Simulation summary

intermetallic Au2PdSn [I-4m2]
functional: r2SCAN
field gradient Vzz (Pd): 1.88 ×10²¹ V/m²
field gradient's asymmetry (Pd): 0.00
quadrupole coupling size (Pd): 30.0 MHz
highest NQR line (Pd): 9.00 MHz
field gradient Vzz (Sn): -1.35 ×10²¹ V/m²
field gradient's asymmetry (Sn): 0.00

Cs2RbCmF6 [Fm-3m]
functional: r2SCAN
site moments (Cm): 6.34 μB

intermetallic Ba3Au4 [Cmcm]
functional: r2SCAN
resistivity times mean free path along worst axis: 28.3 ×10⁻¹⁶ Ω m²

aluminum tin sulfide (Al2Sn2S5) [Pna2_1]
functional: r2SCAN
electrons per atom (filled shells, Al 3p): 1.6
electrons per atom (filled shells, Sn 5s): 1.8
band centre from the valence band top (filled shells, Sn 5s): -5.16 eV
electrons per atom (filled shells, Sn 5p): 1.6
electrons per atom (filled shells, S 3p): 4.7
band centre from the valence band top (filled shells, S 3p): -2.76 eV

calcium vanadium iodide (Ca3VI8) [R-3m]
functional: r2SCAN+U+rVV10
volume: 39 Å³/atom

C18H6Ca3O12 [R-3]
functional: r2SCAN+rVV10
theoretical least direct gap: 3.71 eV

Y2Rh2Sn [C2/c]
functional: r2SCAN
states at the Fermi level per eV per atom of its element (Y 4d): 0.73
states at the Fermi level per eV per atom of its element (Rh 4d): 0.52
states at the Fermi level per eV per atom of its element (Sn 5s): 0.037
states at the Fermi level per eV per atom of its element (Sn 5p): 0.53

sodium lead thorium sulfide (Na2Pb3ThS6) [C2/m]
functional: HSE06
theoretical least direct gap: 2.66 eV
theoretical band gap with spin-orbit coupling: 2.27 eV
theoretical least direct gap with spin-orbit coupling: 2.27 eV